Simulation summary

HSE06-D3(BJ)//r2SCAN+rVV10 run on fluorinated β-Ga2O3(010) with 11.6 F/nm², ligand transfer F* + SiBr(CH3)3 → Br* + SiF(CH3)3, which hands Br to a top Ga atom (originally bonded to 3 F and 2 O), 1.37 nm² supercell (remark: r2SCAN+rVV10 missed its lab check on barriers; a more strongly bound state lies off this path; the ligand ends on another atom; the surface is metastable, as it has a lower form) finished: overall energy barrier, desorption included (largest energy rise from any state to any later state) = 0.52 eV
rev-vdW-DF2 run on free-standing SnO monolayer with Si at the Sn site (remark: the same atoms are lower as another defect; such values missed their lab check) finished: trap level E_t − E_v (+/0) = 1.50 eV, trap depth E_c − E_t (+/0) = 1.55 eV, (+1/0) charge transition level relative to the vacuum level = -4.08 eV, trap level E_t − E_v (0/−) = 2.70 eV, trap depth E_c − E_t (0/−) = 0.35 eV, (0/-1) charge transition level relative to the vacuum level = -2.88 eV
optB88-vdW//rev-vdW-DF2 run on reaction Al(C2H5)2* + CuI* → Al(C2H5)2I* + Cu* on Al/Cu-terminated θ-CuAl2(101) (remark: this method puts whole depositions too far uphill; a bond is so stretched that an adsorbate may be little more than its pieces) finished: ΔE of reaction with adsorbates at infinite separation = -0.21 eV
RPBE//rev-vdW-DF2 run on the reaction N2H4* + Cl* → NH2NH* + HCl* on Mo(321) precovered with 7.2 Cl per nm², 1.11 nm² cell (remark: not checked against measurements) finished: ΔE of reaction with adsorbates at infinite separation = 1.28 eV
PBEsol ΔSCF on r2SCAN+rVV10 geometries run on (101) face of alpha-cristobalite SiO2 carrying 4.9 hydroxyls per square nanometre as single silanols, N atom (in C8H17FeN2; bonded to 2 C and Fe; accepting an H bond from O; one of 2 alike) of the adsorbed product of the step O-H* + Fe(iPr-amd)2 → O-Fe(iPr-amd)* + HiPr-amd (iPr-amd = N,N'-diisopropylacetamidinato), adsorbate coverage of 0.61 per nm² (remark: its lab check passed, but had no case like this; the product may have lower forms; less sure, as electrons probably drifted into a level that the hole pulls down) finished: N 1s binding energy (referenced to the vacuum level of the adsorbate-free surface, calibrated to one measured line) = 403.36 eV
DFT (r2SCAN) run on amorphous gallium zinc oxide with an atomic Ga:Zn ratio of 2:1, Zn atom (bonded to 4 O; 2.21 Å from the defect) at interstitial H (charge -1; as a hydroxyl; nearest metals Zn at 2.2 Å, Zn at 2.5 Å, Ga at 2.5 Å, Ga at 2.7 Å and Ga at 2.7 Å) (remark: such values missed their lab check; a learned potential made the glass; the structure isn't a minimum in HSE06; metals trap two of the electrons; includes a lasting rearrangement of the glass) finished: C_Q (e²qQ/h) of ⁶⁷Zn = 25.5 MHz, electric field gradient asymmetry parameter = 0.35
PBEsol on rescaled r2SCAN geometries run on Rh (space group Fm-3m), C-N pair (interstitial C and interstitial N), 108-site supercell, 2.88 Å apart, sharing 2 host neighbours, C beside 6 Rh, N beside 6 Rh (remark: not checked against measurements) finished: E_bind (> 0 attractive, < 0 repulsive) = -0.227 eV
r2SCAN+rVV10 run on rock-salt CaO with 4 Sr for Ca in 16 formula units, one quasi-random cell, stress-free, space group Fmm2, pseudocubic axes a ≤ b ≤ c (remark: this method missed its lab check) finished: soft-mode wavenumber along a = 227 cm-1, frequency of the soft mode polarized along b = 227 cm-1, polar soft-mode frequency ω_SM along c = 229 cm-1, soft-mode fraction of the ionic dielectric constant along a = 0.22, fraction of the b-axis ionic permittivity due to the soft mode = 0.22, fraction of the c-axis ionic permittivity due to the soft mode = 0.57
rev-vdW-DF2 on r2SCAN+rVV10 geometries run on SnO2 in non-crystalline form, one H2 molecule, most stable site in a single supercell, center 2.42 Å from the nearest unperturbed host atom, shortest guest–host distance d(H–O) = 2.08 Å (remark: not checked against measurements; a learned potential made the glass; for the intact gas, which may also react with the glass) finished: E_sol (vs. free gas, < 0 if bound) = 0.11 eV
rev-vdW-DF2 run on SiIN(C(CH3)(NCH(CH3)2))(CH(CH3)2) adsorbed on Ni/Si-terminated NiSi(010) (axes b < a < c) (remark: this method missed its lab check) finished: formation energy relative to CH4(g), NH3(g), SiH4(g), HI(g) and H2(g) = 3.28 eV
transition-state theory on RPBE//r2SCAN+rVV10 run on (100)-oriented Si0.5Ge0.5 with a 2×1 surface whose dimer atoms each carry one Cl, etch step (*Ge)2GeCl2 + HCl(g) → (*Ge)GeCl3 + *GeH (HCl breaking the Ge-Ge back bond; once the site has reacted with 1 HCl), central Ge, starting bonds to Cl/Cl/Ge/Ge = 2.17/2.18/2.45/2.46 Å, dissociation of the 2.46 Å bond, 1.22 nm² per cell (remark: r2SCAN+rVV10 missed its lab check on barriers; includes the strain of a crowded layer; one random arrangement of the alloy) finished: common logarithm of the rate in s⁻¹ per empty site for crossing the barrier from the gas at 1 Torr and 25 °C = -29.4, common logarithm of the rate in s⁻¹ per empty site for crossing the barrier from the gas at 1 Torr and 250 °C = -15.6, common logarithm of the rate in s⁻¹ per empty site for crossing the barrier from the gas at 1 Torr and 600 °C = -8.1
ωB97M-V/SMD//B3LYP-D4 run on Si–Si bond cleavage in the SiGe cluster model Si(OH)3-Si(GeH3)3 by HF2⁻ in aqueous solution, microsolvated by 3 extra waters, 1 mol/L etchant, associative route (remark: this method missed its lab check) finished: Gibbs free energy barrier at 25 °C (largest rise from the reactants or any preceding minimum) = 48.9 kJ/mol, log10 of the Eyring rate constant per bond (s⁻¹) at 25 °C and 1 M etchant = 4.2, log_10 of the per-bond second-order Eyring rate constant (M⁻¹ s⁻¹) at 25 °C in the dilute limit = 4.2